{"compound": "BiSnBa", "space_group": "Immm, orthorhombic", "method": "r2SCAN+rVV10", "field gradient Vzz (Ba) [×10²¹ V/m²]": 1.04, "field gradient's asymmetry (Ba)": 0.05, "quadrupole coupling size (Ba) [MHz]": 5.93, "highest NQR line (Ba) [MHz]": 2.97, "field gradient Vzz (Sn) [×10²¹ V/m²]": -10.3, "field gradient's asymmetry (Sn)": 0.84}
{"compound": "Ba3Pt7Al2", "space_group": "R-3m", "method": "r²SCAN", "field gradient Vzz (Al) [×10²¹ V/m²]": -2.80, "field gradient's asymmetry (Al)": 0.00, "quadrupole coupling size (Al) [MHz]": 9.92, "highest NQR line (Al) [MHz]": 2.98}
{"compound": "Ti6ZnBi2", "space_group": "P-62m", "method": "r²SCAN", "plasma frequency [eV]": 1.89, "rms Fermi velocity [×10⁵ m/s]": 2.07, "resistivity times mean free path [×10⁻¹⁶ Ω m²]": 29.4, "lowest plasma frequency [eV]": 1.23, "highest plasma frequency [eV]": 2.77, "resistivity times mean free path along best axis [×10⁻¹⁶ Ω m²]": 13.8}
{"compound": "ordered Mg0.5Hg0.5SnP2", "space_group": "I-4, tetragonal", "method": "r2SCAN+rVV10 shifted to the HSE06 gap", "calculated onset above band gap [eV]": 0.05, "onset of direct absorption at 10 per μm [eV]": 2.35, "direct absorption at 589 nm [per μm]": 6.1, "efficiency of an ideal solar cell 0.5 μm thick by direct absorption [%]": 31.1}
{"compound": "LaSc4Au5", "space_group": "P4/mmm", "method": "r²SCAN", "electrons per atom (filled shells, La 5d)": 2.4, "band centre from the Fermi level (filled shells, La 5d) [eV]": -2.05, "electrons per atom (filled shells, La 4f)": 0.2, "band centre from the Fermi level (filled shells, La 4f) [eV]": -1.76, "electrons per atom (filled shells, Sc 3d)": 1.8, "band centre from the Fermi level (filled shells, Sc 3d) [eV]": -2.48}
{"compound": "TlCeBr4", "space_group": "C2/c", "method": "r2SCAN+U", "electron density of states mass [m_e]": 16, "effective density of conduction states at 300 K [per cm³]": 1.6e+21, "distance to the next conduction band of its spin [eV]": 0.00, "distance to the conduction bottom of the other spin [eV]": 0.87, "hole density of states mass [m_e]": 25, "effective density of valence states at 300 K [per cm³]": 3.1e+21}
{"compound": "K3Cm(AsO4)2", "space_group": "P21/m, monoclinic", "method": "r²SCAN", "net moment [μB per formula unit]": 0.00}
{"compound": "Sn3ZnNi4Ca2", "space_group": "P-4m2, tetragonal", "method": "r²SCAN", "calculated band gap with spin-orbit coupling [eV]": 0.00}
{"compound": "IrCd2K2O6", "space_group": "C2/m, monoclinic", "method": "r²SCAN", "energy above hull [meV/atom]": 35, "cohesive energy [eV/atom]": 3.79, "density [g/cm³]": 5.75, "formation energy with spin-orbit coupling [eV/atom]": -1.249}
{"compound": "Pb3Na2Cl8", "space_group": "C2/m, monoclinic", "method": "r2SCAN+rVV10", "mean Bader basin volume (Na) [Å³]": 9.7, "mean Bader basin volume (Pb) [Å³]": 24.1, "mean Bader basin volume (Cl) [Å³]": 35.3}
{"compound": "Pu2YTl3S6", "space_group": "C2/m, monoclinic", "method": "r2SCAN+rVV10", "energy of formation [eV per atom]": -1.59}
{"compound": "GaCeTe2", "space_group": "P21/m, monoclinic", "method": "r2SCAN+rVV10", "nearest neighbours (Ga–Te) [Å]": 2.70, "nearest neighbours (Ce–Ga) [Å]": 3.23}
{"compound": "PtPd4CrP", "space_group": "P4/mmm, tetragonal", "method": "r²SCAN", "sizes of spin moments (with spin-orbit coupling, Cr) [μB]": 3.42, "net spin moment (with spin-orbit coupling) [μB per formula unit]": 3.50}
{"compound": "Zn3PtCa3", "space_group": "C2/m, monoclinic", "method": "r²SCAN", "permittivity at 633 nm (ε1)": -7.9, "permittivity at 633 nm (ε2)": 11}
{"compound": "Pt2Ga", "space_group": "P63/mmc", "method": "r²SCAN", "absorption of a small sphere in water (400 to 700 nm) [μm²/μm³]": 18, "absorption of a small sphere in water (700 to 1350 nm) [μm²/μm³]": 4.4}
{"compound": "Cs3NaU3S8", "space_group": "R-3m", "method": "r2SCAN+rVV10", "net moment [μB per atom]": 0.40}
{"compound": "MnLi5I8", "space_group": "Cmmm, orthorhombic", "method": "r2SCAN+U+rVV10", "field gradient Vzz (Mn) [×10²¹ V/m²]": -0.85, "field gradient's asymmetry (Mn)": 0.11, "quadrupole coupling size (Mn) [MHz]": 6.75, "highest NQR line (Mn) [MHz]": 2.02}
{"compound": "C10H17NO5S", "space_group": "C2, monoclinic", "method": "r2SCAN+rVV10", "energy of formation [eV per atom]": -0.42}
{"compound": "Cu4Sc2YGe4", "space_group": "Immm, orthorhombic", "method": "r²SCAN", "field gradient Vzz (Y) [×10²¹ V/m²]": 2.44, "field gradient's asymmetry (Y)": 0.22, "field gradient Vzz (Sc) [×10²¹ V/m²]": 1.54, "field gradient's asymmetry (Sc)": 0.25, "quadrupole coupling size (Sc) [MHz]": 8.20, "highest NQR line (Sc) [MHz]": 1.75}
{"compound": "FeV3Nb2", "space_group": "P63/mmc, hexagonal", "method": "r²SCAN", "mean Bader basin volume (Nb) [Å³]": 16.4, "mean Bader basin volume (V) [Å³]": 12.9, "mean Bader basin volume (Fe) [Å³]": 16.2}
{"compound": "PtCaBa3", "space_group": "P41, tetragonal", "method": "r²SCAN", "mean Bader basin volume (Ba) [Å³]": 46.2, "mean Bader basin volume (Ca) [Å³]": 65.3, "mean Bader basin volume (Pt) [Å³]": 52.0}
{"compound": "In6AgLa", "space_group": "P4/mmm, tetragonal", "method": "r²SCAN", "field gradient Vzz (La) [×10²¹ V/m²]": 0.90, "field gradient's asymmetry (La)": 0.00, "quadrupole coupling size (La) [MHz]": 4.46, "highest NQR line (La) [MHz]": 0.956, "field gradient Vzz (Ag) [×10²¹ V/m²]": 1.82, "field gradient's asymmetry (Ag)": 0.00}
{"compound": "SrAs2", "space_group": "P21/c, monoclinic", "method": "r2SCAN + spin-orbit coupling", "valence spin splitting [meV]": 0.00, "valence spin splitting coefficient α [eV Å]": 0.00, "conduction spin splitting [meV]": 0.00, "conduction spin splitting coefficient α [eV Å]": 0.00}
{"compound": "In2Au2Ag3", "space_group": "C2/m, monoclinic", "method": "r²SCAN", "electrons per atom (filled shells, Ag 4d)": 9.8, "band centre from the Fermi level (filled shells, Ag 4d) [eV]": -4.90, "electrons per atom (filled shells, Au 5d)": 9.7, "band centre from the Fermi level (filled shells, Au 5d) [eV]": -4.76, "electrons per atom (filled shells, In 5s)": 1.3, "band centre from the Fermi level (filled shells, In 5s) [eV]": -5.76}